With HISS, we obtain for oxygen interstitial in a-InGaZnO$_4$ (at a site where it rests at charge 0 as a peroxide ion, with O bonded to Ga at 1.94 Å, Ga at 2.32 Å, and O bonded to Ga at 1.89 Å, Zn at 2.27 Å, Zn at 2.36 Å) (remark: a learned potential made the glass; not checked against measurements, and a related check on crystals missed; one site in one model) a (0/2-) charge transition level below the CBM of 1.52 eV and a (0/2-) charge transition level above the VBM of 1.97 eV.